compound; space group; system; functional; remark; result; measured
Sn2GeSiO8; Imm2; -; MACE-MPA-0 (machine-learned potential); -; bulk modulus 191 GPa; -
CrFeAs2 (chromium iron arsenide); Pmc2_1; -; SevenNet-l3i5 (machine-learned potential); "doubtful: it relaxed to a cell whose proportions differ from the given one's by over 8%; without LO-TO splitting"; highest zone-center phonon frequency 253 cm-1; -
BiSb3S2Te4; Cm; (010) slab, film thickness 4.2 Å; DFT-PBE; -; ionization energy 5.08 eV; -
Mg3CdS4; Pm-3m; neutral S vacancy (next to 6 Mg), 32-atom cell, from the pure elements; DFT (r2SCAN); doubtful: it includes the strain energy of another functional's geometry; formation energy 4.83 eV; -
LuBi2O4Cl; P4/mmm; Ti substituting for Bi, 12.5% Ti; DFT (LDA); -; "net spin moment of the cell 0.925 μB; largest spin moment on one atom 0.611 μB"; -
6H-SiC; P6_3mc; B replacing C (site 3 of 3), site fraction 1/24; DFT-PBE; -; "lattice constant a 3.099 Å; lattice constant c 15.26 Å; mean distance from the doped site to its 4 nearest neighbours 1.953 Å; change in volume per atom 0.905 %"; -
TaMoN (tantalum molybdenum nitride); P4/nmm; (100) slab, film thickness 7.7 Å; DFT-PBE; -; "mean distance to the nearest neighbour 2.116 Å; distance between the film's outermost nuclei 6.183 Å; shortest distance between two atoms 1.996 Å"; -
zinc-blende InP; F-43m; (110) surface, 10.4 Å film; revPBE; -; computed smallest direct gap 1.266 eV; bulk InP (zinc blende, F-43m): band gap 1.34 eV (300 K)
Si2COS; Cc; -; DFT (LDA); -; "computed widest gap near the Fermi level 2.541 eV; computed gap between filled and empty levels 2.541 eV"; -
Si2WGeO8; I-42m; -; rev-vdW-DF2; -; formation energy -2.00 eV/atom; -
Ga3AlN4 (gallium aluminum nitride); P3m1; (11-20) slab, film thickness 6.4 Å; HSE06@PBE; -; computed band gap 3.16 eV; Al0.25Ga0.75N (alloy, amorphous): optical gap 4.1 eV (film, from transmission cutoff near 300 nm, UV-visible transmission)
Au-Al-Ga compound AuAlGa; F-43m; -; revPBE; -; density of states within about 0.4 eV of the Fermi level 0.292 states/eV per atom; -
Sn2GeSi3N8; Imm2; Al replacing Si (4-fold site), site fraction 1/6; DFT-PBE; -; substitution energy 0.00 eV; -
NaCrSe2 (sodium chromium selenide); R-3m; Pt replacing Cr, 25% Pt doping; LAK; doubtful: the moment doesn't fit the electron count, so bands are partly filled on this k-mesh; "net spin moment of the cell 8.123 μB; largest spin moment on one atom 3.087 μB"; -
LaYAl2O6 (lanthanum yttrium aluminum oxide); R32; -; revPBE; -; mean electron effective mass 1.44 m_e; -
TiNb2MoN4; P-6m2; -; DFT-PBE; -; density of states within about 0.2 eV of the Fermi level 0.511 states/eV per atom; -
W3MoTe4Se4; Pm; -; DFT (r2SCAN); doubtful: it includes the strain energy of another functional's geometry; energy of mixing from W3MoTe8 and W3MoSe8 in the Pm structure -9.385 meV/atom; -
brookite TiO2; Pbca; (010) slab, film thickness 4.6 Å; DFT-PBE; -; electron affinity 4.72 eV; TiO2 (phase not stated): electron affinity 4.2 eV (approximate, solar cell photoanode)
CdTeMoO6; P-421m; sheet, 1 layer; PBE+D3(BJ); -; computed smallest direct gap 3.324 eV; bulk CdTeMoO6 (tetragonal, P-421m): band gap 3.59 eV
WMo3N2; Pmm2; neutral C interstitial, 24-atom cell; DFT-PBE; -; density of states within about 0.4 eV of the Fermi level 0.527 states/eV per atom; -
CaCuP; P63/mmc; (11-20) surface, 6.1 Å film; DFT-PBE; -; "mean distance to the nearest neighbour 2.466 Å; distance between the film's outermost nuclei 4.239 Å; shortest distance between two atoms 2.243 Å"; -
Cd; Cmcm; -; DFT-PBEsol; -; "lattice constant a 2.953 Å; lattice constant b 5.132 Å; lattice constant c 5.543 Å; density 8.887 g/cm³; mean distance to the nearest neighbour 2.953 Å; mean distance from Cd to its 12 nearest neighbours 3.107 Å"; Cd (hcp, P63/mmc): density 8650 kg/m³ (293 K)
TaNbO5 (tantalum niobium oxide); P2_1/m; P replacing O (next to 1 Nb and 1 Ta), site fraction 1/20; DFT (r2SCAN); -; "net spin moment of the cell 1 μB; largest spin moment on one atom 0.429 μB"; -
SnCuO2 (tin copper oxide); P4mm; 2D slab, number of layers: 1; rVV10; -; cleavage energy 0.38 J/m2; -
In2AlSb3; I-4m2; (100) surface, 4.5 Å film; WC; doubtful: it includes the strain energy of another functional's geometry; surface energy 0.45 J/m2; -
NbMoN2 (niobium molybdenum nitride); P-6m2; (11-20) slab, film thickness 7.3 Å; DFT-PBEsol; -; surface energy 2.02 J/m2; -
MnC2O6; P2_1/c; 2D slab, number of layers: 2; r2SCAN+rVV10; -; computed band gap 2.00 eV; -
Al4InGaTe3Se3; -; 2D slab; DFT-PBEsol; -; formation energy -0.45 eV/atom; -
FeB-type TiSi; -; (001) slab, film thickness 5.0 Å; PBE+D2; -; density of states within about 0.2 eV of the Fermi level 1.248 states/eV per atom; -
YSi2TaO8; I-4; neutral missing O atom (site 2 of 2), 24-atom supercell, referenced to the pure elements; DFT (r2SCAN); -; formation energy 5.92 eV; -
GaAl4AsSb4; P1; -; PET-OMat-S+D3(BJ) (machine-learned potential); without LO-TO splitting; highest zone-center phonon frequency 345 cm-1; -
ZrTiNbN3 (zirconium titanium niobium nitride); Imm2; (010) slab, film thickness 8.9 Å; DFT-PBEsol; -; density of states within about 0.2 eV of the Fermi level 0.499 states/eV per atom; -